We ran LAK on C$_{2}$Li$_{2}$Pt (space group No. 164) (-0.5% uniaxial strain along [11-20]) and found that its mean atomic volume is 13.9 Å³/atom.
When InN$_{2}$Sc (space group No. 156) is calculated with PBEsol (remark: without LO-TO splitting), the highest Γ-point phonon frequency is 561 1/cm.
When GaAl2Sb3 (space group Imm2) is calculated with PBEsol, the mean atomic volume is 29.1 Å³/atom.
We ran SevenNet-0 (machine-learned potential) on AuCoMg (space group No. 38) (at 10 GPa) (remark: doubtful: it relaxed to a cell whose proportions differ from the given one's by over 8%) and found that its mean atomic volume is 14.3 Å³/atom.
When Mn3Co3AsP2 (space group P-62m) (+6.75% shear strain between [1-100] and [11-20]) is calculated with PW91 (remark: doubtful: it includes the strain energy of another functional's geometry), the strain-induced change in total energy is 14.37 meV per atom.
When CaLi$_{2}$O$_{7}$Ta$_{2}$ (space group No. 139) is calculated with PBEsol, the calculated smallest direct gap is 2.546 eV.
We ran revPBE on Hg$_{2}$SSe (space group No. 166) and found that its DOS within ~0.2 eV of E$_{F}$ is 0.469 states/eV per atom and its ⟨v$_{F}$⟩ is 4.858 10⁵ m/s.
When Sn$_{3}$Te$_{8}$Ti (space group No. 164) is calculated with LDA (remark: doubtful: it includes the strain energy of another functional's geometry), the formation enthalpy is -0.22 eV atom⁻¹.
We ran MACE-MPA-0 (machine-learned potential) on La2TiVO6 (space group Fm-3m) (remark: without LO-TO splitting) and found that its highest Γ-point phonon frequency is 692 1/cm.
We ran PET-OMat-S+D3(BJ) (machine-learned potential) on In5P4As (space group I-4) and found that its G$_{H}$ is 29.64 GPa, its polycrystalline Young's modulus (Hill) is 76.64 GPa, its second-order elastic constant C$_{11}$ is 94.23 GPa, its second-order elastic constant C$_{12}$ is 41.21 GPa, its second-order elastic constant C$_{13}$ is 49.27 GPa and its second-order elastic constant C$_{33}$ is 86.98 GPa.
When HfO$_{6}$Si$_{2}$ (space group No. 5) is calculated with MACE-MPA-0 (machine-learned potential), the formation enthalpy is -3.13 eV atom⁻¹.
When CdSnI4 (space group C2/m) is calculated with HSE06@PBE, the calculated band-gap energy is 2.27 eV.